Relaxed structures from a DFT study of these cases:
- tetrakis(dimethylamido)hafnium adsorbed on a full inhibitor layer of aniline (bound by aniline + OH* → C6H6N* + H2O; 4.9 per nm²) on hydroxylated wurtzite ZnO(0001), with 5.6 bridging OH per nm²
- the reaction O-H* + Hf(NMe2)4 → O-Hf(NMe2)3* + HNMe2 (Hf(NMe2)4 = tetrakis(dimethylamido)hafnium) at a full inhibitor layer of aniline (bound by aniline + OH* → C6H6N* + H2O; 4.9 per nm²) on hydroxylated wurtzite ZnO(0001), with 5.6 bridging OH per nm²
- the reaction [C6H5N]H* + Hf(NMe2)4 → [C6H5N]Hf(NMe2)3* + HNMe2 (Hf(NMe2)4 = tetrakis(dimethylamido)hafnium) at a full inhibitor layer of aniline (bound by aniline + OH* → C6H6N* + H2O; 4.9 per nm²) on hydroxylated wurtzite ZnO(0001), with 5.6 bridging OH per nm²
- the reaction Hf(NMe2)4 → Hf(NMe2)3* + NMe2* (Hf(NMe2)4 = tetrakis(dimethylamido)hafnium) at a full inhibitor layer of aniline (bound by aniline + OH* → C6H6N* + H2O; 4.9 per nm²) on hydroxylated wurtzite ZnO(0001), with 5.6 bridging OH per nm²
- tetrakis(dimethylamido)hafnium adsorbed on a full inhibitor layer of aniline (bound by aniline + OH* → C6H6N* + H2O; 4.9 per nm²), less one molecule per cell, on hydroxylated wurtzite ZnO(0001), with 5.6 bridging OH per nm²
- the reaction O-H* + Hf(NMe2)4 → O-Hf(NMe2)3* + HNMe2 (Hf(NMe2)4 = tetrakis(dimethylamido)hafnium) at a full inhibitor layer of aniline (bound by aniline + OH* → C6H6N* + H2O; 4.9 per nm²), less one molecule per cell, on hydroxylated wurtzite ZnO(0001), with 5.6 bridging OH per nm²
- the reaction Hf(NMe2)4 → Hf(NMe2)3* + NMe2* (Hf(NMe2)4 = tetrakis(dimethylamido)hafnium) at a full inhibitor layer of aniline (bound by aniline + OH* → C6H6N* + H2O; 4.9 per nm²), less one molecule per cell, on hydroxylated wurtzite ZnO(0001), with 5.6 bridging OH per nm²
- the reaction [C6H6N]* + Hf(NMe2)4 → NMe2* + [C6H6N]Hf(NMe2)3 (Hf(NMe2)4 = tetrakis(dimethylamido)hafnium) at a full inhibitor layer of aniline (bound by aniline + OH* → C6H6N* + H2O; 4.9 per nm²), less one molecule per cell, on hydroxylated wurtzite ZnO(0001), with 5.6 bridging OH per nm²

They can include metastable forms and reference structures, such as a clean host or a free molecule. Learned potentials proposed many of the starting structures, and made any amorphous part.

A slab (C42H51N7O65Zn64), relaxed in r2SCAN+rVV10 with the first 72 atoms held:
229
Lattice="12.9027 0 0 -6.4513 11.174 0 0 0 30" pbc="T T F"
H -0.041 1.796 6
H 6.411 1.796 6
H -1.653 4.59 6
H 4.798 4.59 6
H -3.266 7.383 6
H 3.185 7.383 6
H -4.879 10.177 6
H 1.572 10.177 6
O -0.044 1.796 6.964
O 3.194 1.811 6.997
O 6.407 1.796 6.964
O 9.645 1.811 6.997
O -1.657 4.589 6.964
O 1.581 4.605 6.997
O 4.794 4.589 6.964
O 8.033 4.605 6.997
O -3.27 7.383 6.964
O -0.032 7.398 6.997
O 3.182 7.383 6.964
O 6.42 7.398 6.997
O -4.883 10.176 6.964
O -1.644 10.192 6.997
O 1.569 10.176 6.964
O 4.807 10.192 6.997
Zn 4.696 0.817 7.592
Zn 11.148 0.817 7.592
Zn 1.662 0.919 7.625
Zn 8.113 0.919 7.625
Zn 3.084 3.61 7.592
Zn 9.535 3.61 7.592
Zn 0.049 3.712 7.625
Zn 6.5 3.712 7.625
Zn 1.471 6.404 7.592
Zn 7.922 6.404 7.592
Zn -1.564 6.506 7.625
Zn 4.887 6.506 7.625
Zn -0.142 9.197 7.592
Zn 6.309 9.197 7.592
Zn -3.177 9.299 7.625
Zn 3.275 9.299 7.625
O 1.54 0.836 9.559
O 7.991 0.836 9.559
O 4.808 0.884 9.586
O 11.26 0.884 9.586
O -0.073 3.629 9.559
O 6.379 3.629 9.559
O 3.196 3.677 9.586
O 9.647 3.677 9.586
O -1.686 6.423 9.559
O 4.766 6.423 9.559
O 1.583 6.471 9.586
O 8.034 6.471 9.586
O -3.298 9.216 9.559
O 3.153 9.216 9.559
O -0.03 9.264 9.586
O 6.421 9.264 9.586
Zn 3.163 1.796 10.166
Zn 9.615 1.796 10.166
Zn 1.551 4.59 10.166
Zn 8.002 4.59 10.166
Zn -0.062 7.383 10.166
Zn 6.389 7.383 10.166
Zn -1.675 10.177 10.166
Zn 4.776 10.177 10.166
Zn -0.034 1.787 10.272
Zn 6.417 1.787 10.272
Zn -1.647 4.58 10.272
Zn 4.804 4.58 10.272
Zn -3.26 7.374 10.272
Zn 3.191 7.374 10.272
Zn -4.873 10.168 10.272
Zn 1.578 10.168 10.272
O 9.565 1.763 12.102
O 7.952 4.593 12.149
O -0.028 1.814 12.237
O 3.176 1.81 12.17
O 6.406 1.782 12.216
O -1.666 4.549 12.218
O 4.772 4.539 12.207
O 1.475 4.636 12.157
O -3.276 7.316 12.198
O -0.035 7.397 12.151
O 3.251 7.399 12.201
O 6.355 7.425 12.153
O 1.57 10.056 12.208
O -4.846 10.205 12.224
O -1.643 10.168 12.164
O 4.833 10.212 12.15
Zn 8.01 0.766 12.749
Zn 9.572 3.622 12.711
Zn 4.776 0.851 12.829
Zn 11.196 0.902 12.77
Zn 3.084 3.694 12.78
Zn -1.607 6.437 12.788
Zn 4.811 6.399 12.849
Zn 1.605 6.507 12.81
Zn 7.942 6.463 12.763
Zn -3.237 9.2 12.77
Zn 1.59 0.894 12.889
Zn 6.386 3.639 12.881
Zn -0.053 3.659 12.942
Zn -0.077 9.215 12.927
Zn 3.255 9.262 12.862
Zn 6.422 9.274 12.854
O 7.976 0.562 14.659
O 11.055 1.062 14.705
O 9.51 3.565 14.654
O 2.895 3.797 14.726
O -1.555 6.419 14.732
O 7.835 6.517 14.735
O 1.785 6.69 14.748
O -3.228 9.015 14.696
O 4.823 0.874 14.814
O 4.835 6.21 14.786
O 3.433 9.339 14.806
O 6.553 9.356 14.836
O 1.631 0.948 14.884
O 6.397 3.617 14.858
O -0.16 9.183 14.934
O -0.155 3.644 14.953
Zn 8.023 4.648 15.32
Zn -3.296 7.173 15.302
Zn 6.534 1.695 15.383
Zn 9.359 1.769 15.404
Zn 3.243 1.964 15.414
Zn -1.858 4.581 15.364
Zn -4.632 10.193 15.386
Zn 4.949 10.431 15.43
Zn -0.137 1.738 15.485
Zn 4.651 4.403 15.487
Zn 1.407 4.829 15.48
Zn 0.036 7.303 15.515
Zn 6.287 7.439 15.454
Zn 3.458 7.476 15.463
Zn 1.623 9.982 15.499
Zn -1.775 10.158 15.496
O 9.551 5.462 16.507
N 12.41 0.272 16.947
N 4.285 2.905 16.948
N 4.961 7.918 16.94
N 7.867 1.842 16.967
H 5.208 2.482 17.035
N 0.615 5.934 17.022
H 5.166 8.916 17.019
N -3.184 10.51 16.959
H -5.986 11.099 17.017
H -0.833 3.66 17.209
H 6.961 4.404 17.15
H -2.452 7.936 17.193
H 3.252 0.3 17.294
H 7.982 0.883 17.3
N 1.917 9.273 17.275
H 1.341 6.549 17.39
H 2.858 8.919 17.412
H 9.516 5.402 17.467
H -0.419 10.485 17.74
H 1.877 3.8 17.754
H 3.685 5.769 17.909
C -3.02 8.32 18.041
C 7.765 2.646 18.12
C 7.349 3.983 18.077
C -0.892 4.303 18.087
C -0.132 5.48 18.131
C -3.356 9.677 18.083
H 3.57 10.857 18.093
C 12.013 0.468 18.301
C 3.767 2.898 18.259
C 4.975 7.454 18.275
C 2.49 3.386 18.55
C 1.305 9.432 18.498
C 0.068 10.086 18.63
C 4.246 6.327 18.657
C 10.76 0.093 18.778
H 0.978 1.348 18.832
H 6.269 9.027 18.979
H 5.508 1.964 19.115
H 10.693 2.959 19.12
H 6.993 5.804 19.148
H -2.966 6.446 19.085
C -3.258 7.488 19.125
C 0.033 0.987 19.211
C -1.633 3.875 19.185
C 7.311 4.771 19.22
C 4.518 2.357 19.314
C -0.112 6.188 19.341
C 5.678 8.161 19.261
C -3.858 10.18 19.29
H 2.416 0.069 19.383
C 8.03 2.106 19.385
H 0.47 7.099 19.408
H 8.254 1.052 19.455
H 2.862 8.444 19.618
C 1.904 8.949 19.682
C 1.997 3.363 19.848
C -0.53 10.249 19.871
H -1.48 10.762 19.935
H 1.006 3.751 20.043
C 4.198 5.937 19.989
C 10.478 0.176 20.14
H 3.621 5.069 20.267
C -3.802 7.99 20.299
C -1.598 4.589 20.375
C -0.818 5.742 20.446
C -4.076 9.351 20.379
C 7.975 2.883 20.531
C 7.642 4.231 20.456
H 3.068 11.009 20.503
C -0.245 1.057 20.564
C 4.02 2.326 20.606
C 5.61 7.779 20.592
C 2.756 2.834 20.887
C 1.296 9.11 20.916
C 11.422 0.639 21.042
C 4.865 6.667 20.965
C 0.071 9.763 21.027
H -3.981 7.333 21.14
H 0.504 1.449 21.241
H -2.164 4.244 21.231
H 7.6 4.846 21.346
H 6.144 8.361 21.334
H -4.466 9.781 21.296
H 4.634 1.904 21.395
H -0.771 6.319 21.363
H 8.194 2.423 21.489
H 1.792 8.719 21.798
H 2.371 2.831 21.899
H 4.806 6.364 22.004
H -0.409 9.889 21.989
H 11.194 0.678 22.1

A slab (C44H70HfN10O66Zn64), relaxed in r2SCAN+rVV10 with the first 72 atoms held:
255
Lattice="12.9027 0 0 -6.4513 11.174 0 0 0 35" pbc="T T F"
H -0.041 1.796 6
H 6.411 1.796 6
H -1.653 4.59 6
H 4.798 4.59 6
H -3.266 7.383 6
H 3.185 7.383 6
H -4.879 10.177 6
H 1.572 10.177 6
O -0.044 1.796 6.964
O 3.194 1.811 6.997
O 6.407 1.796 6.964
O 9.645 1.811 6.997
O -1.657 4.589 6.964
O 1.581 4.605 6.997
O 4.794 4.589 6.964
O 8.033 4.605 6.997
O -3.27 7.383 6.964
O -0.032 7.398 6.997
O 3.182 7.383 6.964
O 6.42 7.398 6.997
O -4.883 10.176 6.964
O -1.644 10.192 6.997
O 1.569 10.176 6.964
O 4.807 10.192 6.997
Zn 4.696 0.817 7.592
Zn 11.148 0.817 7.592
Zn 1.662 0.919 7.625
Zn 8.113 0.919 7.625
Zn 3.084 3.61 7.592
Zn 9.535 3.61 7.592
Zn 0.049 3.712 7.625
Zn 6.5 3.712 7.625
Zn 1.471 6.404 7.592
Zn 7.922 6.404 7.592
Zn -1.564 6.506 7.625
Zn 4.887 6.506 7.625
Zn -0.142 9.197 7.592
Zn 6.309 9.197 7.592
Zn -3.177 9.299 7.625
Zn 3.275 9.299 7.625
O 1.54 0.836 9.559
O 7.991 0.836 9.559
O 4.808 0.884 9.586
O 11.26 0.884 9.586
O -0.073 3.629 9.559
O 6.379 3.629 9.559
O 3.196 3.677 9.586
O 9.647 3.677 9.586
O -1.686 6.423 9.559
O 4.766 6.423 9.559
O 1.583 6.471 9.586
O 8.034 6.471 9.586
O -3.298 9.216 9.559
O 3.153 9.216 9.559
O -0.03 9.264 9.586
O 6.421 9.264 9.586
Zn 3.163 1.796 10.166
Zn 9.615 1.796 10.166
Zn 1.551 4.59 10.166
Zn 8.002 4.59 10.166
Zn -0.062 7.383 10.166
Zn 6.389 7.383 10.166
Zn -1.675 10.177 10.166
Zn 4.776 10.177 10.166
Zn -0.034 1.787 10.272
Zn 6.417 1.787 10.272
Zn -1.647 4.58 10.272
Zn 4.804 4.58 10.272
Zn -3.26 7.374 10.272
Zn 3.191 7.374 10.272
Zn -4.873 10.168 10.272
Zn 1.578 10.168 10.272
O 9.556 1.812 12.091
O 1.497 4.611 12.148
O -0.041 7.346 12.141
O 6.345 7.412 12.149
O 4.831 10.211 12.134
O -0.013 1.81 12.223
O 3.182 1.788 12.168
O 6.398 1.802 12.218
O 4.78 4.526 12.212
O -1.678 4.569 12.212
O 7.954 4.609 12.163
O -3.283 7.364 12.23
O 3.256 7.383 12.197
O -1.663 10.149 12.212
O 1.587 10.081 12.191
O -4.855 10.188 12.235
Zn 8.018 0.798 12.733
Zn 11.189 0.916 12.696
Zn 4.786 0.866 12.823
Zn 3.098 3.668 12.791
Zn 9.574 3.651 12.767
Zn -1.635 6.436 12.827
Zn 1.616 6.476 12.787
Zn 7.938 6.476 12.792
Zn -0.035 9.178 12.822
Zn 3.261 9.249 12.823
Zn 1.592 0.878 12.898
Zn -0.064 3.666 12.91
Zn 6.399 3.654 12.915
Zn 4.815 6.382 12.87
Zn -3.285 9.216 12.885
Zn 6.407 9.257 12.857
O 7.986 0.615 14.626
O 11.019 1.093 14.605
O 9.506 3.641 14.714
O 2.927 3.729 14.737
O 1.806 6.635 14.72
O 4.865 0.838 14.848
O 4.823 6.176 14.807
O -1.606 6.443 14.778
O 7.821 6.579 14.759
O -0.037 9.096 14.823
O 3.405 9.323 14.758
O 6.455 9.322 14.827
O 1.627 0.942 14.876
O 6.413 3.627 14.914
O -0.16 3.658 14.882
O -3.261 9.149 14.903
Zn -1.622 10.111 15.167
Zn 4.888 10.464 15.341
Zn -0.161 1.729 15.381
Zn 6.581 1.713 15.441
Zn 9.388 1.813 15.411
Zn 8.001 4.71 15.385
Zn 1.433 4.772 15.441
Zn -3.312 7.234 15.394
Zn 1.661 10.012 15.425
Zn 3.235 1.881 15.476
Zn 4.644 4.355 15.517
Zn -1.857 4.599 15.482
Zn 0.063 7.239 15.477
Zn 6.216 7.439 15.5
Zn 3.42 7.467 15.451
Zn -4.847 10.226 15.597
O 9.442 5.573 16.591
O 12.118 0.439 16.801
N 4.785 7.921 16.949
N 7.955 1.759 16.981
N 4.241 2.807 16.996
N 0.576 5.843 16.957
H 4.971 8.922 17.016
H 5.168 2.409 17.148
H -0.34 3.313 17.107
H 8.13 7.978 17.124
H -0.57 10.741 17.122
H 8.133 0.769 17.18
H 12.861 0.043 17.294
N 1.846 9.682 17.315
H 6.879 4.189 17.495
H 1.235 6.391 17.511
N -4.642 10.571 17.494
H 1.732 3.526 17.553
H 9.515 5.56 17.553
C -0.876 4.014 17.732
H 2.722 9.307 17.659
C -0.419 5.34 17.827
H 3.716 5.589 17.751
H 1.946 0.336 17.856
C -0.412 10.162 18.036
C 7.767 2.366 18.237
C -4.764 8.269 18.176
C 3.598 2.725 18.251
C 4.571 7.501 18.276
C 0.866 9.606 18.265
C 2.263 3.114 18.406
C 7.182 3.631 18.381
H 10.731 2.483 18.486
C -4.703 9.638 18.493
C -1.873 3.523 18.576
C 3.986 6.263 18.565
C -0.997 6.157 18.806
H -2.375 10.556 18.772
H 8.032 6.253 18.864
H -0.67 7.187 18.896
C -1.415 10.108 18.992
H 5.362 9.305 19.143
C 8.085 7.294 19.154
H 8.538 0.679 19.325
H 5.283 1.857 19.277
C 4.891 8.347 19.347
C 8.086 1.663 19.41
C 4.259 2.202 19.372
C -2.431 4.346 19.539
C 1.081 9.011 19.528
C 1.624 3.022 19.636
C 6.884 4.148 19.637
H 0.596 3.351 19.727
H 6.375 5.101 19.715
C -1.967 5.659 19.661
H 2.053 8.577 19.744
C 3.735 5.884 19.878
C -4.704 9.973 19.864
H 3.282 4.922 20.077
H -4.652 11.021 20.146
H 9.696 3.974 20.195
C -1.187 9.509 20.226
H -2.386 6.316 20.414
C 8.097 7.638 20.501
C 0.075 8.975 20.481
C 3.618 2.108 20.598
C 7.799 2.185 20.662
C 2.3 2.527 20.746
C 4.64 7.965 20.655
H -0.679 1.475 20.815
C 7.191 3.432 20.787
C -4.747 8.987 20.838
C 4.06 6.732 20.933
H 4.803 11.167 20.899
H -1.977 9.462 20.964
H 10.493 1.575 21.144
H 8.046 6.872 21.266
C 11.396 0.988 21.352
H 4.163 1.697 21.441
H 0.275 8.5 21.436
H 8.048 1.606 21.544
H 4.91 8.638 21.461
H 1.802 2.469 21.706
H 6.943 3.83 21.764
H -4.731 9.281 21.882
H 3.859 6.432 21.954
H 2.169 9.734 22.206
H -1.946 4.151 22.414
H 9.383 4.965 22.425
H 6.666 0.095 22.629
H 0.815 0.523 22.582
N 11.649 0.913 22.78
H 6.26 10.259 22.753
C 12.822 0.13 23.085
C 10.15 4.497 23.063
C 2.466 9.979 23.235
H 3.551 9.839 23.305
N 8.548 0.163 23.601
C 7.113 0.342 23.604
H -2.349 5.288 23.714
H 6.853 1.378 23.836
N 9.611 3.401 23.83
H 1.996 9.239 23.902
Hf 10.1 1.431 23.989
H 0.104 0.127 24.161
H 7.695 4.24 24.209
H 0.178 10.872 24.354
C 8.566 3.826 24.74
H 8.207 2.982 25.344
H 8.92 4.596 25.442
N 10.743 1.042 25.877
H 3.494 10.284 26.046
H -1.275 2.939 26.061
C 11.489 2.022 26.64
C 4.079 10.999 26.628
H -0.416 1.646 26.915
H 5.031 10.518 26.899
H 9.986 0.015 27.567
H 10.975 2.292 27.575

A slab (C44H70HfN10O66Zn64), relaxed in r2SCAN+rVV10 with the first 72 atoms held:
255
Lattice="12.9027 0 0 -6.4513 11.174 0 0 0 35" pbc="T T F"
H -0.041 1.796 6
H 6.411 1.796 6
H -1.653 4.59 6
H 4.798 4.59 6
H -3.266 7.383 6
H 3.185 7.383 6
H -4.879 10.177 6
H 1.572 10.177 6
O -0.044 1.796 6.964
O 3.194 1.811 6.997
O 6.407 1.796 6.964
O 9.645 1.811 6.997
O -1.657 4.589 6.964
O 1.581 4.605 6.997
O 4.794 4.589 6.964
O 8.033 4.605 6.997
O -3.27 7.383 6.964
O -0.032 7.398 6.997
O 3.182 7.383 6.964
O 6.42 7.398 6.997
O -4.883 10.176 6.964
O -1.644 10.192 6.997
O 1.569 10.176 6.964
O 4.807 10.192 6.997
Zn 4.696 0.817 7.592
Zn 11.148 0.817 7.592
Zn 1.662 0.919 7.625
Zn 8.113 0.919 7.625
Zn 3.084 3.61 7.592
Zn 9.535 3.61 7.592
Zn 0.049 3.712 7.625
Zn 6.5 3.712 7.625
Zn 1.471 6.404 7.592
Zn 7.922 6.404 7.592
Zn -1.564 6.506 7.625
Zn 4.887 6.506 7.625
Zn -0.142 9.197 7.592
Zn 6.309 9.197 7.592
Zn -3.177 9.299 7.625
Zn 3.275 9.299 7.625
O 1.54 0.836 9.559
O 7.991 0.836 9.559
O 4.808 0.884 9.586
O 11.26 0.884 9.586
O -0.073 3.629 9.559
O 6.379 3.629 9.559
O 3.196 3.677 9.586
O 9.647 3.677 9.586
O -1.686 6.423 9.559
O 4.766 6.423 9.559
O 1.583 6.471 9.586
O 8.034 6.471 9.586
O -3.298 9.216 9.559
O 3.153 9.216 9.559
O -0.03 9.264 9.586
O 6.421 9.264 9.586
Zn 3.163 1.796 10.166
Zn 9.615 1.796 10.166
Zn 1.551 4.59 10.166
Zn 8.002 4.59 10.166
Zn -0.062 7.383 10.166
Zn 6.389 7.383 10.166
Zn -1.675 10.177 10.166
Zn 4.776 10.177 10.166
Zn -0.034 1.787 10.272
Zn 6.417 1.787 10.272
Zn -1.647 4.58 10.272
Zn 4.804 4.58 10.272
Zn -3.26 7.374 10.272
Zn 3.191 7.374 10.272
Zn -4.873 10.168 10.272
Zn 1.578 10.168 10.272
O 9.556 1.812 12.093
O 1.492 4.614 12.148
O -0.037 7.348 12.142
O 6.345 7.412 12.149
O 4.83 10.213 12.135
O -0.018 1.811 12.224
O 3.178 1.789 12.166
O 6.399 1.801 12.216
O 4.776 4.528 12.21
O -1.677 4.568 12.213
O 7.956 4.609 12.161
O -3.28 7.361 12.227
O 3.255 7.385 12.197
O -1.661 10.147 12.21
O 1.587 10.082 12.191
O -4.857 10.186 12.232
Zn 8.019 0.798 12.736
Zn 11.187 0.915 12.708
Zn 4.785 0.866 12.812
Zn 3.093 3.671 12.789
Zn 9.575 3.65 12.768
Zn -1.63 6.435 12.823
Zn 1.618 6.477 12.798
Zn 7.939 6.476 12.787
Zn -0.031 9.179 12.828
Zn 3.261 9.25 12.827
Zn 1.588 0.877 12.895
Zn -0.064 3.666 12.918
Zn 6.397 3.655 12.908
Zn 4.813 6.384 12.872
Zn -3.286 9.214 12.877
Zn 6.404 9.257 12.858
O 7.983 0.615 14.63
O 11.014 1.09 14.618
O 9.507 3.643 14.716
O 2.915 3.733 14.731
O 1.81 6.639 14.733
O 4.862 0.838 14.833
O 4.823 6.179 14.808
O -1.599 6.444 14.773
O 7.829 6.579 14.754
O -0.037 9.102 14.832
O 3.404 9.327 14.761
O 6.456 9.319 14.828
O 1.622 0.936 14.869
O 6.407 3.631 14.899
O -0.163 3.656 14.893
O -3.259 9.145 14.892
Zn -1.627 10.117 15.152
Zn -0.16 1.724 15.384
Zn 6.57 1.717 15.428
Zn 9.378 1.815 15.417
Zn 8.004 4.713 15.375
Zn -3.304 7.238 15.387
Zn 1.66 10.019 15.44
Zn 4.888 10.458 15.356
Zn 3.229 1.876 15.458
Zn 4.634 4.357 15.511
Zn -1.859 4.607 15.485
Zn 1.429 4.776 15.453
Zn 0.064 7.242 15.481
Zn 6.23 7.433 15.501
Zn 3.436 7.48 15.458
Zn -4.847 10.214 15.596
O 9.453 5.589 16.593
O 12.128 0.432 16.807
N 7.928 1.801 16.979
N 4.232 2.801 16.972
N 0.576 5.851 16.973
N 4.829 7.908 16.963
H 5.165 2.428 17.14
H -0.45 3.361 17.084
H 5.057 8.895 17.089
H 8.099 0.824 17.232
H -0.559 10.673 17.189
H 12.866 0.043 17.309
H 6.891 4.281 17.308
H -4.546 7.965 17.285
N 1.892 9.678 17.319
H 1.65 3.301 17.459
H 1.243 6.413 17.503
N -4.58 10.596 17.472
H 9.516 5.554 17.554
H 3.46 5.695 17.599
H 2.787 9.325 17.635
H 1.944 0.385 17.789
C -0.921 4.066 17.756
C -0.395 5.364 17.875
C -0.338 10.157 18.128
C 7.704 2.484 18.19
C 3.576 2.718 18.218
C 7.162 3.776 18.234
C 2.209 2.994 18.339
C 4.604 7.402 18.261
C -4.573 8.335 18.31
C 0.957 9.63 18.317
H 10.649 2.572 18.527
C 3.847 6.241 18.46
C -4.612 9.724 18.527
C -1.896 3.591 18.636
C -0.877 6.168 18.915
H -2.267 10.562 18.95
H -0.493 7.176 19.028
C -1.29 10.135 19.136
H 8.377 6.375 19.158
H 5.309 2.032 19.293
H 5.674 8.98 19.262
H 8.318 0.826 19.409
C 7.933 1.84 19.416
C 4.262 2.3 19.366
C 6.847 4.39 19.44
H 6.378 5.367 19.435
C 8.34 7.437 19.363
C 5.075 8.083 19.391
C 1.567 2.913 19.569
H 0.515 3.157 19.635
C 1.244 9.089 19.59
C -2.363 4.401 19.657
C 3.564 5.784 19.74
C -1.827 5.685 19.799
H 2.232 8.675 19.773
H 2.963 4.897 19.87
C -4.684 10.157 19.868
H 1.728 0.049 20.07
H 10.379 0.491 20.321
H 9.782 4.036 20.338
C -0.992 9.592 20.381
C 3.619 2.215 20.59
C 7.629 2.457 20.621
C 7.086 3.739 20.643
H -2.175 6.333 20.595
C 0.288 9.079 20.594
C 2.271 2.537 20.708
C 4.802 7.614 20.669
C 8.291 7.879 20.68
C 4.042 6.465 20.854
C -4.682 9.25 20.916
H -0.841 2.076 21.055
H -1.744 9.569 21.16
C 10.359 0.058 21.333
H 4.596 10.374 21.32
H 4.184 1.889 21.457
H 8.289 7.168 21.499
H 5.194 8.153 21.522
H 2.899 10.85 21.511
H 7.808 1.923 21.551
H 6.819 4.215 21.58
H 0.545 8.648 21.556
H 1.771 2.482 21.667
H 3.818 6.103 21.85
H -4.731 9.623 21.934
H -0.077 0.798 22.013
C -0.853 1.581 22.037
N 10.744 1.028 22.334
H 9.349 3.92 22.624
H 0.266 11.103 22.75
H -0.562 2.323 22.789
H -2.147 4.927 22.992
H 6.054 2.325 23.173
C 9.875 4.438 23.438
H 1.651 10.459 23.645
C 7.271 0.001 23.698
H 9.203 5.23 23.802
N 7.762 1.343 23.942
Hf 9.786 1.58 24.045
C 6.685 2.295 24.076
H 7.079 3.3 24.245
N 10.237 3.508 24.49
H 0.15 10.833 24.502
H 5.787 10.897 24.563
H 6.024 2.046 24.92
H -1.04 4.63 25.247
N 10.507 0.398 25.534
C 5.251 10.757 25.504
C -1.973 4.149 25.582
H 5.014 9.686 25.6
H -2.588 4.932 26.049
H -1.718 3.415 26.348
H 5.936 11.01 26.327
C 9.762 0.213 26.764
H 8.852 0.819 26.76
H 3.011 10.337 26.906
H 10.354 0.504 27.645
